Calculated properties

crystal & symmetry & theory & calculated band gap [eV] \\
\hline
MgYIr2In2 & P-3m1 & revTPSS & 0.00 \\